First-principles data

## kesterite Cu2BeSnS4
HSE06 hybrid DFT results
calculated band gap: 1.87 eV

## Hf1 Pt2 [#139]
r2SCAN meta-GGA results
calculated band gap: 0.00 eV

## Br1 Mg2 P1 [#166]
HSE06 hybrid DFT results
calculated band gap: 1.85 eV

## NaLa3SiS3 [I4132]
HSE06 hybrid DFT results
calculated band gap: 0.19 eV

## Co18 Cu11 Ir1 Ni14 [#166]
r2SCAN meta-GGA results
calculated band gap: 0.00 eV

## Ca2 Cd1 O4 Sr1 [#166]
r2SCAN meta-GGA results
calculated band gap: 3.11 eV

## Be1 Co16 Fe8 Sn7 [#225]
r2SCAN meta-GGA results
calculated band gap: 0.00 eV

## InGaAs2 [Pca21]
HSE06 hybrid DFT results
calculated band gap: 0.86 eV
measured: Ga0.5In0.5As (alloy, F-43m): band gap 0.81 eV

## rhombohedral praseodymium orthoaluminate
HSE06 hybrid DFT results
remark: 4f levels left out
calculated band gap: 5.45 eV

## Li2MgSiTe3Se [Cm]
HSE06 hybrid DFT results
calculated band gap: 2.21 eV

## CaInN [P63mc]
r2SCAN+rVV10 results
calculated band gap: 1.27 eV

## Ba2 O7 Ra2 [#10]
r2SCAN+rVV10 results
calculated band gap: 2.66 eV

## RbCu2PaS4 [Ama2]
an optimally tuned hybrid with spin-orbit coupling results
calculated band gap: 2.14 eV

## NiO2 (nickel(IV) oxide) [#62]
HSE06 hybrid DFT results
calculated band gap: 2.12 eV

## Ge1 Ni1 Y1 [#194]
r2SCAN meta-GGA results
calculated band gap: 0.00 eV

## Li17 N17 Zr9 [#160]
HSE06 hybrid DFT results
calculated band gap: 0.00 eV